Calculated properties

According to AM05, the ordered In₀.₈Ga₀.₂P₀.₈As₀.₂(010) surface [Imm2] (6.2 Å thick layer) has an electron affinity of 4.64 eV.
According to HISS+SOC, a 2D form of HfPt₂S₆ [R3̄] (1L) has a me* of 1.06 m_e.
According to DFT (r2SCAN), a 2D form of SnSe [P2₁/m] (1L) (remark: doubtful: it includes the strain energy of another functional's geometry) has an E_form of -0.37 eV atom⁻¹.
At the DFT (PBEsol) level, ordered Sc₅Ag₄Sn₀.₅Si₀.₅ [I4/mmm] shows an E_form of -0.36 eV atom⁻¹.